DFT results

Within r²SCAN+rVV10, the (110) surface of vacancy-ordered double perovskite Cs₂TeCl₆ (terminated by half a layer of Cl over Cs₂TeCl₂, from the bulk band edges) is found to have a VBM depth below vacuum of 6.65 eV.
The (001) surface of YRhO₃ (Pnma) (terminated by 2 O over O, from the bulk band edges) was studied in HSE06, where its VBM depth below vacuum equals 5.76 eV.
Within r²SCAN, the (010) surface of Ba₃Te₄O₁₁ (P1̄) (terminated by Ba over O, from the bulk band edges) is found to have a VBM depth below vacuum of 4.82 eV.
The (10-1) surface of SrC2-II (C2/c) (ending in C over Sr, from the bulk band edges) was studied in r²SCAN, where its VBM depth below vacuum equals 5.22 eV.
Within HSE06, the (110) surface of Ta₄Rh₅Sb₅ (I4̄) (terminated by Rh over TaSb, from the bulk band edges) is found to have a VBM depth below vacuum of 4.93 eV.
Within HSE06, the (101) surface of Ba(NO₃)Cl (Pnma) (terminated by Cl over Ba, from the bulk band edges) is found to have a VBM depth below vacuum of 8.25 eV.
Within HSE06, the (110) surface of half-Heusler ScPdSb (terminated by ScPdSb over ScPdSb, from the bulk band edges) is found to have a VBM depth below vacuum of 3.94 eV.
Within r²SCAN, the (101) surface of SrSnS₃ (Pnma) (terminated by S over Sr, from the bulk band edges) is found to have a VBM depth below vacuum of 5.88 eV.
The (100) surface of Ag₂CdSiSe₂S₂ (C2) (terminated by half a layer of Ag over Se, from the bulk band edges) was studied in r²SCAN, where its VBM depth below vacuum equals 5.14 eV.
Within HSE06, the (110) surface of SrRh2F11 (I4/mcm) (ending in 4 F over Rh2F4, from the bulk band edges) is found to have a VBM depth below vacuum of 9.73 eV.
The (112̄0) surface of ZnCr₂SnO₆ (R3) (terminated by O over O, O and ZnCr₂Sn, from the bulk band edges) was studied in HSE06, where its VBM depth below vacuum equals 7.65 eV.
The (100) surface of In₂VO₅ (Pna2₁) (terminated by O over In, O, O and InV, from the bulk band edges) was studied in r²SCAN+U, where its VBM depth below vacuum equals 5.46 eV.